DFT results

Formula	Space group	System	Method	Remark	Result
interstitial O in amorphous Ga-Zn oxide (Ga:Zn = 5:1)	-	mean over sites	HSE06 (relaxed in HSE06)	a learned potential made the glass; not checked against measurements, and a related check on crystals missed	transition level below conduction band (0/-1) 1.34 eV; transition level below conduction band (-1/-2) 2.09 eV; transition level above valence band (0/-2) 1.74 eV; transition level above valence band (0/-1) 2.10 eV; transition level above valence band (-1/-2) 1.35 eV
cubic SrTiO3 (Pm-3m) with Ta at 3.7% of the Ti positions and a dopant density of 6.2 × 10²⁰ /cm³	-	periodic array of neutral dopants, at the undoped r2SCAN lattice, no spin-orbit coupling	LAK on r2SCAN geometries	the same calculation in HSE06 missed its lab check; forms that distort the whole host were lower	optical effective mass (undoped host with as many electrons in rigid bands) 0.748 m_e; unscreened plasma energy (undoped host with as many electrons in rigid bands) 1.07 eV
the aqueous equilibrium [Y(C6H5O2)(H2O)6]²⁺ ⇌ [Y(C6H4O2)(H2O)6]⁺ + H⁺	-	ligand, in any protonation state: catecholate	r2SCAN-D4/SMD//B3LYP-D4 with 12 explicit outer waters	the same calculation in ωB97M-V/SMD missed its lab check; the method's mean absolute error on like measurements is 2.6 log units	pKa at 25 °C 2.8
SiHCl2 adsorbed on Co/Si-terminated CoSi(100) precovered with 3.2 Me-amd per nm²	-	1.56 nm² cell, Me-amd: N,N'-dimethylacetamidinate	optB88-vdW//rev-vdW-DF2	the same calculation in rev-vdW-DF2 missed its lab check on clean surfaces; the layer has a lower arrangement that the search missed; the clean surface's cell may differ in width	change in adsorption energy from the clean surface (positive if weaker) 0.70 eV
AlClI adsorbed on Al-terminated D023-ZrAl3(110)	-	-	rev-vdW-DF2	this method missed its lab check	formation energy (against Al(s), HCl(g), HI(g) and H2(g)) -3.49 eV
Al(N(CH3)2)3 + RuCl2(CO)3 → Al(N(CH3)2)3Cl + RuCl(CO)3 (all species adsorbed, RuAl(110), Al/Ru termination)	-	-	optB88-vdW//rev-vdW-DF2	the same calculation in rev-vdW-DF2 missed its lab check; the saddle is only one stage's, and another may be higher; a much lower path may exist; DFT didn't follow the whole path	activation barrier from the separately adsorbed reactants 2.85 eV
reaction Al(iPr-amd)Cl2* → AlCl2* + iPr-amd* on Al/Cu-terminated η2-CuAl(001) (axes b < c < a)	-	iPr-amd: N,N'-diisopropylacetamidinate	harmonic transition-state theory on RPBE//rev-vdW-DF2	the reactant is unbound in this method, so this means little	log10 of the forward rate constant in s⁻¹ (200 °C) 9.3; log10 of the forward rate constant in s⁻¹ (300 °C) 9.8; log10 of the forward rate constant in s⁻¹ (400 °C) 10.2
monoclinic O2Zr	P2_1/c	(Mg_Zr + Nb_Zr) complex, charge -2, spin 1/2, about C1 symmetry	DD-PBE0 on HSE06 geometries	-	net spin on all the Mg atoms 0.00 electrons; net spin on all the Nb atoms 0.75 electrons; net spin on all the O atoms 0.19 electrons; net spin on all the Zr atoms 0.06 electrons